Relaxed structures from a DFT study of Ta on Si's site in GeSi3 (P-4m2)

They can include metastable forms and reference structures, such as a clean host or a free molecule. Learned potentials proposed many of the starting structures, and made any amorphous part.

A periodic cell (Ge12Si35Ta, charge +1), relaxed in r2SCAN with forces of up to 0.17 eV/Å left:
48
Lattice="-3.8855 -7.7711 -5.4926 3.8855 -7.7711 5.4926 -7.7711 3.8855 5.4926" pbc="T T T"
Si -5.926 -5.831 -2.684
Si -1.973 -11.652 -1.438
Si -5.837 -7.794 -1.377
Si -1.931 -7.801 -1.377
Si -5.833 -3.861 -1.381
Si -1.926 -3.856 -1.378
Ge -3.889 -11.641 -0.001
Ge -3.883 -7.762 0.009
Ge -7.773 -3.886 0.016
Ge -3.876 -3.872 0.003
Ta 0.016 -13.615 1.379
Si -3.893 -9.707 1.399
Si -0.019 -9.723 1.436
Si -7.768 -5.832 1.403
Si -3.868 -5.815 1.391
Si 0.001 -5.832 1.409
Si -7.722 -1.935 1.389
Si -3.882 -1.942 1.407
Si -0.003 -1.944 1.44
Si -5.839 -9.711 2.734
Si -9.706 -5.815 2.74
Si -5.809 -5.806 2.722
Si -1.937 -5.823 2.747
Si -1.967 -9.714 2.756
Si -9.584 -1.942 2.822
Si -5.808 -1.94 2.76
Si -1.954 -1.938 2.756
Si -5.794 -11.665 4.05
Si -5.782 -7.754 4.041
Si -1.939 -7.769 4.08
Si 1.899 -7.796 4.051
Si -5.826 -3.888 4.086
Si -1.941 -3.882 4.083
Si -5.822 0.004 4.085
Ge -7.76 -7.684 5.406
Ge -3.876 -7.769 5.489
Ge -0.007 -7.785 5.494
Ge -7.756 -3.889 5.51
Ge -3.884 -3.883 5.487
Ge -7.749 0.002 5.51
Ge -3.9 -0.006 5.511
Si -3.892 -5.826 6.875
Si -0.027 -5.828 6.861
Si -3.894 -1.954 6.894
Si -5.827 -5.856 8.211
Si -1.95 -5.84 8.221
Si -5.831 -1.953 8.233
Ge -3.891 -3.998 10.89

A periodic cell (Ge24Si71Ta, charge +1), relaxed in r2SCAN:
96
Lattice="7.7711 0 -10.9852 3.8855 11.6566 -5.4926 7.7711 3.8855 10.9852" pbc="T T T"
Si 9.715 7.77 -12.387
Si 9.711 11.623 -12.363
Si 13.608 11.62 -12.358
Ge 11.655 7.77 -10.988
Ge 11.658 11.653 -10.974
Si 11.656 5.833 -9.583
Si 7.77 5.855 -9.57
Si 7.775 9.707 -9.58
Si 11.659 9.71 -9.577
Si 15.534 13.596 -9.586
Ta 7.779 1.957 -9.535
Si 9.719 5.832 -8.244
Si 9.717 9.708 -8.242
Si 13.602 9.707 -8.239
Si 13.598 13.59 -8.239
Si 9.869 1.935 -8.145
Si 5.816 3.914 -6.865
Si 9.722 3.917 -6.866
Si 5.832 7.765 -6.893
Si 9.715 7.773 -6.893
Si 13.597 7.77 -6.893
Si 5.857 11.648 -6.92
Si 9.714 11.653 -6.898
Si 13.599 11.651 -6.894
Ge 7.77 3.882 -5.481
Ge 11.673 3.892 -5.477
Ge 7.774 7.765 -5.496
Ge 11.657 7.772 -5.495
Ge 7.777 11.645 -5.494
Ge 11.656 11.657 -5.499
Ge 15.541 11.652 -5.496
Si 3.89 1.942 -4.091
Si 7.769 1.942 -4.082
Si 3.89 5.832 -4.079
Si 7.774 5.833 -4.085
Si 11.657 5.841 -4.083
Si 3.89 9.69 -4.079
Si 7.777 9.71 -4.09
Si 11.65 9.72 -4.097
Si 15.54 9.714 -4.091
Si 11.674 13.599 -4.092
Si 15.544 13.596 -4.092
Si 13.603 5.823 -2.754
Si 5.837 9.702 -2.752
Si 13.592 9.722 -2.762
Si 17.482 13.59 -2.756
Si 5.825 1.937 -2.746
Si 5.834 5.824 -2.745
Si 9.716 5.823 -2.746
Si 9.716 9.708 -2.749
Si 9.747 13.594 -2.745
Si 13.61 13.595 -2.748
Si 1.979 3.884 -1.43
Si 5.836 3.884 -1.404
Si 9.706 3.881 -1.405
Si 13.565 3.874 -1.43
Si 5.826 7.768 -1.4
Si 9.707 7.77 -1.405
Si 13.565 7.777 -1.427
Si 9.715 11.652 -1.405
Si 13.599 11.657 -1.404
Ge 15.544 7.85 -0.081
Ge 3.897 3.891 -0.003
Ge 7.772 3.882 0.001
Ge 11.645 3.875 -0.004
Ge 7.769 7.767 -0.002
Ge 11.644 7.777 -0.002
Ge 7.788 11.639 0.014
Ge 11.657 11.653 -0.007
Ge 15.54 11.666 -0.01
Ge 15.528 15.532 0.006
Si 3.941 1.945 1.384
Si 7.751 5.829 1.4
Si 11.603 5.829 1.384
Si 7.775 9.702 1.414
Si 11.651 9.718 1.403
Si 11.653 13.598 1.399
Si 5.819 5.826 2.747
Si 9.681 5.823 2.747
Si 9.717 9.702 2.75
Si 13.589 9.712 2.74
Si 9.707 13.579 2.732
Si 13.598 13.584 2.738
Si 13.457 5.825 2.833
Si 5.828 3.885 4.088
Si 9.709 3.882 4.088
Si 9.709 7.766 4.095
Si 9.709 11.649 4.09
Ge 11.648 15.484 5.428
Ge 7.769 3.881 5.491
Ge 7.766 7.768 5.492
Ge 11.639 7.778 5.509
Ge 11.655 11.646 5.481
Si 7.77 5.829 6.89
Si 9.711 5.82 8.224
Si 9.715 9.72 8.23

A periodic cell (Ge12Si35Ta, charge -3), relaxed in HSE06 with forces of up to 0.11 eV/Å left:
48
Lattice="-3.8855 -7.7711 -5.4926 3.8855 -7.7711 5.4926 -7.7711 3.8855 5.4926" pbc="T T T"
Si -5.893 -5.839 -2.694
Si -1.97 -11.641 -1.483
Si -5.867 -7.787 -1.392
Si -1.9 -7.798 -1.379
Si -5.869 -3.887 -1.394
Si -1.902 -3.854 -1.367
Ge -3.879 -7.786 -0.015
Ge 0.023 -7.818 0.045
Ge -7.798 -3.874 0.023
Ge -3.88 -3.879 -0.015
Ge 0.028 -3.86 0.052
Ta 0.068 -13.636 1.443
Si -0.008 -9.795 1.377
Si -3.889 -9.728 1.383
Si -7.771 -5.829 1.403
Si -3.874 -5.827 1.366
Si -0.004 -5.845 1.384
Si -3.854 -1.951 1.402
Si -7.739 -1.939 1.419
Si 0.013 -1.886 1.384
Si -5.827 -9.733 2.718
Si -1.945 -9.736 2.738
Si 1.911 -5.854 2.744
Si -9.717 -5.796 2.729
Si -5.796 -5.819 2.717
Si -1.94 -5.838 2.737
Si -5.79 -1.946 2.732
Si -1.911 -1.936 2.744
Si -9.55 -1.931 2.873
Si -5.825 -11.686 4.024
Si -5.834 -7.77 4.023
Si 1.901 -7.831 4.009
Si -1.949 -7.791 4.063
Si -5.832 -3.891 4.067
Si -1.941 -3.885 4.06
Si -5.83 -0.015 4.074
Ge -7.806 -7.79 5.393
Ge -3.899 -7.791 5.476
Ge 0.005 -7.793 5.477
Ge -3.886 -3.9 5.488
Ge 0.007 -3.896 5.475
Ge -3.905 -0.027 5.532
Si -3.899 -5.853 6.877
Si -0.004 -5.851 6.87
Si -3.919 -1.97 6.907
Si -5.845 -5.887 8.205
Si -1.933 -5.862 8.201
Ge -3.917 -3.926 10.857
